Simulation summary

We ran r²SCAN ΔSCF on HSE06+D3(BJ) geometries on an O atom (bonded to 4 Al at 1.81 to 2.03 Å; 3.6 Å into the amorphous Al2O3 from the interface) in a stack of amorphous Al2O3 on SnO(001) (remark: atoms' shifts narrowly missed their lab check; one small model of the interface; includes this model's interface dipole) and found that its O 1s XPS peak shift toward higher binding energy from the average position inside the SnO is 2.28 eV.

We ran r²SCAN ΔSCF on r²SCAN+rVV10 geometries on an O atom (bonded to H and C; accepting an H bond from O, donating an H bond to O) of intact adsorbed HCOOH on amorphous InGaZnO4 surface at a coverage of 6.9 OH per nm² (coverage = 0.86/nm2) (remark: not checked against measurements; one small patch, and a learned potential made the glass; the surface is metastable, as it has a lower form) and found that its O 1s binding energy shift relative to O bonded to H and C in gas-phase HCOOH is -2.51 eV, its initial-state part of the O 1s shift (relative to O bonded to H and C in gaseous HCOOH) is -0.49 eV and its final-state (screening) part of the O 1s shift (relative to O bonded to H and C in gaseous HCOOH) is -2.02 eV.

When an O atom (bonded to 1 Al at 1.86 Å and 2 Hf at 2.07 to 2.09 Å; bonded to the added Al; 1.9 Å into the amorphous HfO2 from the electrode's outer plane) at Al on Ti's site (in the electrode's outer plane against the amorphous HfO2) in a stack of MIM capacitor with TiN(001) electrodes, amorphous HfO2 and amorphous SiO2 dielectrics and 1.7 added O per nm² is calculated with PBEsol ΔSCF on r²SCAN geometries (remark: atoms' shifts narrowly missed their lab check; one small model of the interface), the O 1s core-level shift relative to the same atom in the defect-free structure is 0.25 eV, the O 1s core-level shift in the initial-state approximation, with respect to the same atom in the absence of the defect is -0.14 eV and the final-state component of the O 1s CLS vs. the same atom in the defect-free cell is 0.39 eV.

We ran LAK ΔSCF on r²SCAN geometries on an O atom (neighbours Ga at 1.80 Å (which has 4 O), Zn at 1.92 Å (4 O), Zn at 1.93 Å (5 O)) in amorphous gallium zinc oxide with an atomic Ga:Zn ratio of 2:1 (undefected host, quenched structure no. 2) (remark: not checked against measurements; a learned potential made the glass) and found that its O 1s chemical shift in binding energy, referenced to the average of all O sites in the defect-free film is -0.62 eV.

We ran HSE06 ΔSCF on r²SCAN geometries on an O atom (of a hydroxyl; neighbours In at 2.24 Å (which has 5 O), In at 2.35 Å (6 O), In at 2.48 Å (4 O); H at 0.968 Å; 0.97 Å from the defect) at interstitial H (charge -1; as a hydroxyl; nearest metals In at 2.7 Å, In at 2.8 Å, In at 2.9 Å, Ga at 2.9 Å and Ga at 2.9 Å) in amorphous In-Ga-Zn oxide (In:Ga:Zn = 2:1:1) (remark: a learned potential made the glass; metals trap two of the electrons, and in HSE06 such forms are almost never as stable as charge +1; includes a lasting rearrangement of the glass; without the cell's charged background, about 0.2 eV higher per unit of positive charge) and found that its O 1s chemical shift in binding energy, referenced to the average of all O sites in the defect-free film is 1.56 eV.

We ran PBEsol ΔSCF on HSE06 geometries on an O atom (bonded to 4 Al at 1.77 to 2.11 Å; 4.1 Å from the defect's centre; 4.5 Å into the amorphous Al2O3 from the interface) at an O vacancy (charge +2; 0.4 Å into the amorphous Al2O3 from the interface) in a stack of amorphous Al2O3 film on amorphous InGaZnO4 (remark: atoms' shifts narrowly missed their lab check; one small model of the interface; includes a wider rearrangement of the stack; atoms move off their sites) and found that its O 1s core-level shift relative to the same atom in the defect-free structure is 1.43 eV, its O 1s core-level shift in the initial-state approximation, with respect to the same atom in the absence of the defect is 1.42 eV and its final-state component of the O 1s CLS vs. the same atom in the defect-free cell is 0.01 eV.

When an O atom (neighbours Zn at 1.92 Å (which has 4 O), Zn at 1.97 Å (4 O), Zn at 2.03 Å (4 O), In at 2.22 Å (6 O); 2.7 Å from the defect) at an O vacancy holding two H (charge 0; as two H on metals; the missing O was bonded to 2 In and 2 Zn; nearest metals In at 2.1 Å, Zn at 2.2 Å, Zn at 2.3 Å, In at 2.3 Å and Zn at 3.3 Å) in amorphous indium zinc oxide with an atomic In:Zn ratio of 2:1 is calculated with LAK ΔSCF on r²SCAN geometries (remark: not checked against measurements; a learned potential made the glass), the O 1s chemical shift in binding energy, referenced to the average of all O sites in the defect-free film is -0.28 eV.

When Ti_{Sn} in cassiterite (SnO2) (charge 0, atom: O with 1 Ti at 2.00 Å and 2 Sn at 2.08 Å, 2.0 Å from the defect) is calculated with PBEsol ΔSCF on r²SCAN geometries (remark: such values missed their lab check), the binding-energy shift of the O 1s photoemission peak from its position in the defect-free material is -0.30 eV.

When an O atom (neighbours Ga at 1.87 Å (which has 5 O), Zn at 1.92 Å (4 O), In at 2.04 Å (5 O); 2.71 Å from the defect) at an O vacancy (charge 0; the missing O was bonded to 1 In and 2 Ga; nearest metals In at 1.6 Å, Ga at 1.7 Å, Ga at 2.1 Å, Ga at 3.5 Å and Ga at 3.7 Å) in a-In–Ga–Zn–O with cation ratio In:Ga:Zn = 1:2:1 is calculated with HSE06 ΔSCF on r²SCAN geometries (remark: not checked against measurements; a learned potential made the glass), the O 1s chemical shift in binding energy, referenced to the average of all O sites in the defect-free film is -0.69 eV.

When an O atom (in ClMoO2; bonded to Mo, and to Si of the surface) of reacted MoO2Cl2 (split into ClMoO2 (on Ge and Si) and Cl (on Si)) on buckled-dimer Si0.5Ge0.5(100)p(2×2) surface without adsorbates (coverage = 0.82/nm2) is calculated with PBEsol ΔSCF on r²SCAN+rVV10 geometries (remark: not checked against measurements; one random arrangement of the alloy; other products may be lower; less sure, as electrons probably drifted into a level that the hole pulls down), the O 1s CLS vs. Mo-bonded O in gas-phase MoO2Cl2 is -2.48 eV.

We ran HSE06 ΔSCF on r²SCAN geometries on an O atom (of a hydroxyl; neighbours In at 2.12 Å (which has 7 O), In at 2.18 Å (6 O); H at 0.992 Å; 0.99 Å from the defect) at interstitial H (charge +1; as a hydroxyl; nearest metals In at 2.4 Å, In at 2.8 Å, Zn at 2.8 Å, In at 2.8 Å and In at 2.9 Å) in a-In–Ga–Zn–O with cation ratio In:Ga:Zn = 3:1:1 (remark: a learned potential made the glass; without the cell's charged background, about 0.2 eV higher per unit of positive charge) and found that its O 1s chemical shift in binding energy, referenced to the average of all O sites in the defect-free film is 0.97 eV.

We ran r²SCAN ΔSCF on an O atom (bonded to 2 Ti at 1.93 to 2.07 Å and 1 Zr at 2.13 Å; 2.0 Å into the monoclinic ZrO2(010) from the electrode's outer plane) in a stack of monoclinic ZrO2(010) between TiN(001) electrodes with 5.5 more O per nm² (remark: atoms' shifts narrowly missed their lab check; one small model of the interface; the shift's zero is unsure by a few tenths of an eV) and found that its EB − ⟨EB⟩ for O 1s (average taken in monoclinic ZrO2(010), 3–5.5 Å from the metal) is -0.79 eV.

We ran LAK ΔSCF on r²SCAN geometries on an O atom (neighbours Ga at 1.89 Å (which has 5 O), In at 2.11 Å (4 O), In at 2.42 Å (6 O), In at 2.61 Å (6 O); 2.82 Å from the defect) at an O vacancy holding one H (charge -1; as H on metal; the missing O was bonded to 2 In, 1 Ga and 1 Zn; nearest metals In at 1.8 Å, In at 1.9 Å, In at 2.7 Å, In at 3.3 Å and Ga at 3.6 Å) in a-In–Ga–Zn–O with cation ratio In:Ga:Zn = 5:1:3 (remark: not checked against measurements; a learned potential made the glass; it may ionize in a larger cell; metals trap two of the electrons, and in HSE06 such forms are almost never as stable as charge +1; without the cell's charged background, about 0.2 eV higher per unit of positive charge) and found that its O 1s chemical shift in binding energy, referenced to the average of all O sites in the defect-free film is -1.14 eV.

We ran r²SCAN ΔSCF on an O atom (neighbours Ga at 1.84 Å (which has 3 O), Ga at 1.86 Å (4 O), Zn at 1.87 Å (4 O); 2.96 Å from the defect) at an O vacancy (charge 0; the missing O was bonded to 3 Ga; nearest metals Ga at 1.5 Å, Ga at 1.6 Å, Ga at 2.2 Å, Ga at 3.4 Å and Ga at 3.7 Å) in amorphous gallium zinc oxide with an atomic Ga:Zn ratio of 5:1 (remark: not checked against measurements; a learned potential made the glass) and found that its O 1s chemical shift in binding energy, referenced to the average of all O sites in the defect-free film is -0.04 eV.

We ran LAK ΔSCF on r²SCAN geometries on an O atom (neighbours In at 2.10 Å (which has 6 O), In at 2.18 Å (5 O), In at 2.20 Å (6 O), In at 2.22 Å (6 O)) in amorphous indium zinc oxide with an atomic In:Zn ratio of 1:1 (undefected host, quenched structure no. 1) (remark: not checked against measurements; a learned potential made the glass) and found that its O 1s chemical shift in binding energy, referenced to the average of all O sites in the defect-free film is -0.07 eV.

We ran HSE06 ΔSCF on an O atom (bonded to 1 H at 0.97 Å and 2 Si at 1.75 to 1.86 Å; bonded to the added H; 1.0 Å into the amorphous SiO2 from the interface) at interstitial H (charge +1; 1.2 Å into the amorphous SiO2 from the interface) in a stack of SiO2 on Si(111) (remark: atoms' shifts narrowly missed their lab check; one small model of the interface; a lower structure may be missing) and found that its O 1s core-level shift relative to the same atom in the defect-free structure is 3.52 eV.

When an O atom (neighbours Ga at 1.85 Å (which has 5 O), Ga at 1.92 Å (5 O), In at 2.19 Å (6 O)) in amorphous indium gallium oxide with an atomic In:Ga ratio of 3:1 (undefected host, quenched structure no. 4) is calculated with HSE06 ΔSCF on r²SCAN geometries (remark: not checked against measurements; a learned potential made the glass), the O 1s chemical shift in binding energy, referenced to the average of all O sites in the defect-free film is -0.55 eV.

When an O atom (in C4H15HfN2O3Si; bonded to Si and Hf; accepting an H bond from O) of the adsorbed product of the step Hf-O-H* + SiH(NMe2)3 → Hf-O-SiH(NMe2)2* + HNMe2 (earlier: HfCl4 binds at O-H and loses Cl as HCl, then H2O replaces the grafted group's Cl with OH, releasing HCl (three times)) on α-cristobalite SiO2(101) with 4.9 single silanols per nm² (coverage 0.61 per nm²) is calculated with r²SCAN ΔSCF on r²SCAN+rVV10 geometries (remark: not checked against measurements; the product may have lower forms), the oxygen 1s core-electron binding energy shift (ΔCEBE) from O bonded to 2 H in gaseous H2O is -3.13 eV, the O 1s binding-energy shift excluding final-state relaxation, relative to O coordinated to 2 H in gaseous H2O is -0.02 eV and the screening term in ΔEB(O 1s) relative to O bound to 2 H in H2O(g) is -3.11 eV.

We ran PBEsol ΔSCF on r²SCAN+rVV10 geometries on an O atom (bonded to Mo) of intact adsorbed MoO2Cl2 on Si(100)-(2×1):F with F–Si–Si–F dimers (coverage = 0.85/nm2) (remark: not checked against measurements; a bond of the surface opens; less sure, as electrons probably drifted into a level that the hole pulls down) and found that its O 1s CLS vs. Mo-bonded O in gas-phase MoO2Cl2 is -1.28 eV.

When an O atom (bonded to 2 Al at 1.74 to 1.79 Å with an angle of 114°; 3.1 Å into the amorphous Al2O3 from the interface at the Si face (0001) of 4H-SiC) in a stack of Al2O3/4H-SiC(0001) stack is calculated with r²SCAN ΔSCF on HSE06 geometries (remark: atoms' shifts narrowly missed their lab check; one small model of the interface), the O 1s chemical shift from the average binding energy in the bulk-like region of the amorphous Al2O3 is -1.36 eV.

We ran PBEsol ΔSCF on r²SCAN geometries on the F_{O}-V_{O} associate in monoclinic Ga2O3 (charge +1, on the O site with 3 Ga at 1.84 to 1.94 Å, atom: O with 4 Ga at 1.89 to 2.06 Å, 2.6 Å from the defect) (remark: such values missed their lab check) and found that its O 1s binding energy shift with respect to the corresponding site in the pristine bulk is 0.54 eV and its O 1s BE shift referenced to the mean over O sites in the pristine host is 0.65 eV.

We ran HSE06 ΔSCF on r²SCAN geometries on an O atom (neighbours In at 2.16 Å (which has 5 O), In at 2.16 Å (5 O), In at 2.23 Å (5 O), In at 2.28 Å (5 O); 2.29 Å from the defect) at an O vacancy (charge +2; the missing O was bonded to 4 In; nearest metals In at 2.2 Å, In at 2.4 Å, In at 2.4 Å, In at 2.7 Å and In at 4.0 Å) in In2O3 (amorphous) (remark: not checked against measurements; a learned potential made the glass; without the cell's charged background, about 0.2 eV higher per unit of positive charge) and found that its O 1s chemical shift in binding energy, referenced to the average of all O sites in the defect-free film is 0.63 eV.

When the N_{O}-O_{N} associate in sinoite (Si2N2O) (charge 0, atom: O with 3 Si at 1.73 to 1.91 Å, part of the defect) is calculated with PBEsol ΔSCF on r²SCAN geometries (remark: such values missed their lab check), the binding-energy shift of the O 1s photoemission peak from its position in the defect-free material is 1.74 eV.

When an O atom (bonded to 2 Si at 1.63 to 1.64 Å with an angle of 125°; 3.1 Å from the defect's centre; 2.6 Å into the amorphous SiO2 from the interface at the Si face (0001) of 4H-SiC) at a Si dangling bond (backed by three C) with added F (charge 0; 0.1 Å into the 4H-SiC from the interface at the Si face (0001) of 4H-SiC) in a stack of atomistic model 2 of SiO2 on the basal planes of 4H-SiC is calculated with r²SCAN ΔSCF on HSE06 geometries (remark: atoms' shifts narrowly missed their lab check; one small model of the interface), the O 1s core-level shift relative to the same atom in the defect-free structure is -0.12 eV.

We ran r²SCAN ΔSCF on r²SCAN+rVV10 geometries on an O atom (in ClMoO2; bonded to Mo) of the adsorbed product of the step O-H* + MoO2Cl2 → O-MoO2Cl* + HCl on hydroxylated wurtzite ZnO(0001) with a bridging OH density of 5.6 × 10¹⁴ cm⁻² (coverage = 0.92/nm2) (remark: not checked against measurements; the slab has an unscreened polarization field; the product may have lower forms; less sure, as electrons probably drifted into a level that the hole pulls down) and found that its O 1s CLS vs. Mo-bonded O in gas-phase MoO2Cl2 is -4.37 eV and its O 1s final-state shift (screening part only) vs. Mo-bonded O in MoO2Cl2(g) is -1.38 eV.

We ran r²SCAN ΔSCF on the O_{i}-O_{i} associate in corundum (Al2O3) (charge 0, atom: O with 4 Al at 1.80 to 2.12 Å and 1 O at 2.19 Å, 2.5 Å from the defect) (remark: such values missed their lab check) and found that its binding-energy shift of the O 1s photoemission peak from its position in the defect-free material is -0.59 eV, its initial-state term of ΔEB(O 1s) (defective minus perfect crystal) is -0.56 eV and its final-state contribution to the O 1s core-level shift relative to the perfect crystal is -0.03 eV.

When an O atom (bonded to 2 Al at 1.87 to 1.89 Å and 2 Zr at 2.19 to 2.21 Å; 0.4 Å into the amorphous ZrO2 from the interface) in a stack of amorphous ZrO2 film on amorphous Al2O3 is calculated with HSE06 ΔSCF (remark: atoms' shifts narrowly missed their lab check; one small model of the interface), the O 1s chemical shift from the average binding energy in the bulk-like region of the amorphous ZrO2 is 0.60 eV.

When an O atom (neighbours Zn at 1.86 Å (which has 4 O), Zn at 1.86 Å (5 O), In at 2.07 Å (6 O); 2.75 Å from the defect) at interstitial H (charge -1; as H on metal; nearest metals Zn at 1.6 Å, In at 1.9 Å, In at 3.0 Å, Zn at 3.3 Å and Zn at 3.3 Å) in a-In–Ga–Zn–O with cation ratio In:Ga:Zn = 2:2:1 is calculated with r²SCAN ΔSCF (remark: not checked against measurements; a learned potential made the glass; usually not the lowest form at this charge; includes a lasting rearrangement of the glass; without the cell's charged background, about 0.2 eV higher per unit of positive charge), the O 1s chemical shift in binding energy, referenced to the average of all O sites in the defect-free film is -0.85 eV.

We ran r²SCAN ΔSCF on an O atom (bonded to 1 Al at 1.80 Å and 2 W at 2.04 to 2.05 Å; 1.7 Å into the amorphous Al2O3 from the electrode's outer plane) in a stack of W(110)/a-Al2O3/W(110) stack with 6.2 extra O atoms per nm² (remark: atoms' shifts narrowly missed their lab check; one small model of the interface; the stack has a lower, rebuilt form; the shift's zero is unsure by a few tenths of an eV) and found that its core-level shift (CLS) of O 1s from its mean binding energy in amorphous Al2O3 between 3 and 5.5 Å from the metal is -1.35 eV.

When a vacancy of O next to a vacancy of O in monoclinic HfO2 [P21/c] (charge 0, on the O site with 4 Hf at 2.14 to 2.25 Å, atom: O with 4 Hf at 2.11 to 2.29 Å, 2.5 Å from the defect) is calculated with r²SCAN ΔSCF (remark: such values missed their lab check), the O 1s binding energy shift with respect to the corresponding site in the pristine bulk is 0.06 eV, the O 1s BE shift referenced to the mean over O sites in the pristine host is 0.30 eV, the O 1s BE shift due to initial-state effects, relative to the same lattice site in the pristine bulk is 0.19 eV and the final-state contribution to the O 1s core-level shift relative to the same site in the perfect crystal is -0.13 eV.

When an O atom (bonded to 2 Si at 1.64 to 1.67 Å and 1 Hf at 2.21 Å; 0.5 Å into the amorphous SiO2 from the SiO2/HfO2 interface nearest the channel's upper face) in a stack of (110) silicon with HfO2 over an interlayer of SiO2 is calculated with PBEsol ΔSCF on HSE06 geometries (remark: atoms' shifts narrowly missed their lab check; one small model of the interface), the O 1s XPS chemical shift referenced to the mean line in the interior of the amorphous SiO2 above the channel is 0.76 eV, the O 1s initial-state shift with respect to the average binding energy in the interior of the amorphous SiO2 on top of the channel is 0.86 eV and the O 1s CLS, final-state part (ref. mean line inside a-SiO2 on top channel face) is -0.10 eV.

When an O atom (neighbours Ga at 1.81 Å (which has 4 O), In at 2.08 Å (5 O), In at 2.20 Å (6 O); 2.58 Å from the defect) at interstitial H (charge -1; as H on metal; nearest metals In at 1.8 Å, Ga at 2.7 Å, In at 2.8 Å, Ga at 2.9 Å and Ga at 3.1 Å) in amorphous indium gallium oxide with an atomic In:Ga ratio of 1:1 is calculated with r²SCAN ΔSCF (remark: not checked against measurements; a learned potential made the glass; usually not the lowest form at this charge; without the cell's charged background, about 0.2 eV higher per unit of positive charge), the O 1s chemical shift in binding energy, referenced to the average of all O sites in the defect-free film is -0.45 eV.